{"formula": "AlSb/InP heterostructure on InAs0.6875P0.3125(001)", "xc": "HSE06 + spin-orbit coupling", "electron barrier from the first layer into the second [eV]": -0.811, "hole barrier from the first layer into the second [eV]": 0.622, "calculated first layer's gap [eV]": 1.32, "calculated second layer's gap [eV]": 1.13}
{"formula": "Ir(001)/HfO2(100) (polar orthorhombic hafnia type) interface", "xc": "r2SCAN+rVV10 with HSE06 band edges", "electron barrier [eV]": 2.62}
{"formula": "TlInTe2(110)/monoclinic HfO2(11-1)", "xc": "r2SCAN+rVV10", "work of separation [J/m²]": 0.472, "shortest distance across [Å]": 2.62, "interface dipole [eV]": -0.434}
{"formula": "RbF(100)/tetragonal BaTiO3(100)", "xc": "r2SCAN+rVV10", "work of separation [J/m²]": 1.74, "shortest distance across [Å]": 2.06, "interface dipole [eV]": -2.66}
{"formula": "interface between Zn3Co and HfO2", "xc": "r2SCAN", "remark": "a learned potential made the glass; this method failed a lab check: effective work function on HfO₂", "effective work function [eV]": 3.82}
{"formula": "RbI(100)/Ba2ZnSb2(010)", "xc": "r2SCAN+rVV10", "work of separation [J/m²]": 0.474, "shortest distance across [Å]": 3.56, "interface dipole [eV]": -0.434}
{"formula": "NiRh on amorphous Al2O3", "xc": "r2SCAN", "remark": "a learned potential made the glass", "work function of the parted electrode [eV]": 4.54, "unrelaxed work of separation [J/m²]": 1.44}
{"formula": "FeAl3Si2(001) deposited on KMnF3(100)", "xc": "r2SCAN+rVV10 with HSE06 band edges", "remark": "this method failed a lab check: a barrier's change between two metals on one substrate", "electron barrier [eV]": 3.31, "hole barrier [eV]": 1.77}
{"formula": "α-W(110) deposited on BaHfN2(001)", "xc": "r2SCAN+rVV10 with HSE06 band edges", "remark": "this method failed a lab check: a barrier's change between two metals on one substrate", "electron barrier [eV]": 1.78, "hole barrier [eV]": 0.359}
{"formula": "Ge/SiGe (53.125% Ge) heterostructure on Si0.55Ge0.45(001)", "xc": "HSE06 + spin-orbit coupling", "electron barrier from the first layer into the second [eV]": -0.187, "hole barrier from the first layer into the second [eV]": 0.489, "calculated first layer's gap [eV]": 0.674, "calculated second layer's gap [eV]": 0.977}
{"formula": "Pm-3m ZrIr3(110) on Pnma NaMgF3(001)", "xc": "r2SCAN+rVV10", "remark": "this method failed a lab check: work of separation", "work of separation [J/m²]": 1.32}
{"formula": "TiAl3(001)/SiO2(001) [I-42d]", "xc": "r2SCAN+rVV10", "shortest distance across [Å]": 1.81}